Computed values

Q: What does r²SCAN give for ZnSnAs2 in Ama2?
A: The ΔH_f is -0.2 eV per atom.
In the lab, ZnSnAs2 (I-42d) shows a formation enthalpy of -58.6 kJ/mol.